Computed values

DFT (r2SCAN) run on NiPt3 [R-3m] finished: theoretical density = 18.54 g cm⁻³, energy above the convex hull of competing phases = 3 meV atom⁻¹, energy of cohesion = 5.52 eV atom⁻¹, density of states at the Fermi level = 0.77 per eV per atom
DFT (r2SCAN) run on Be9C3N2 [Pnnm] finished: theoretical density = 2.54 g cm⁻³, energy above the convex hull of competing phases = 45 meV atom⁻¹, energy of cohesion = 5.33 eV atom⁻¹
r2SCAN+rVV10 run on α-gallium oxide finished: theoretical density = 6.50 g cm⁻³, energy above the convex hull of competing phases = 6 meV atom⁻¹, energy of cohesion = 5.06 eV atom⁻¹ [observed: density 6.44 g/cm³ (corundum, calculated from unit cell); Ga2O3 (β, monoclinic, C2/m): cohesive energy 4.9031 eV per atom (0 K)]
r2SCAN+rVV10 run on K3AsTe3 [P213] finished: theoretical density = 3.55 g cm⁻³, energy above the convex hull of competing phases = 6 meV atom⁻¹, energy of cohesion = 2.78 eV atom⁻¹
DFT (r2SCAN) run on Zr6TaAlC8 [Fm-3m] finished: theoretical density = 7.07 g cm⁻³, energy above the convex hull of competing phases = 152 meV atom⁻¹, energy of cohesion = 7.40 eV atom⁻¹, density of states at the Fermi level = 0.10 per eV per atom
DFT (r2SCAN) run on Mn2FeCr5N8 [P4/mmm] finished: theoretical density = 6.20 g cm⁻³, energy above the convex hull of competing phases = 43 meV atom⁻¹, energy of cohesion = 4.84 eV atom⁻¹, density of states at the Fermi level = 0.17 per eV per atom
DFT (r2SCAN) run on Al24GeSi5O48 [P2/m] finished: theoretical density = 3.62 g cm⁻³, energy of cohesion = 6.35 eV atom⁻¹
DFT (r2SCAN) run on vaterite-type erbium orthoborate [C2/c] finished: theoretical density = 7.09 g cm⁻³, energy above the convex hull of competing phases = -59 meV atom⁻¹
DFT (PBEsol) run on Pt2Zn [Pmma] finished: theoretical density = 17.54 g cm⁻³, energy above the convex hull of competing phases = 31 meV atom⁻¹, density of states at the Fermi level = 0.58 per eV per atom
DFT (r2SCAN) run on Mo3Pd25In4 [P4mm] finished: theoretical density = 11.47 g cm⁻³, energy above the convex hull of competing phases = 36 meV atom⁻¹, energy of cohesion = 4.29 eV atom⁻¹, density of states at the Fermi level = 0.53 per eV per atom
DFT (r2SCAN) run on CsNiCuP2 [I-4m2] finished: theoretical density = 4.88 g cm⁻³, energy above the convex hull of competing phases = 100 meV atom⁻¹, energy of cohesion = 3.58 eV atom⁻¹, density of states at the Fermi level = 0.59 per eV per atom
r2SCAN+rVV10 run on Li4HgCdSn2S8 [P-4] finished: theoretical density = 3.84 g cm⁻³, energy above the convex hull of competing phases = 4 meV atom⁻¹, energy of cohesion = 3.44 eV atom⁻¹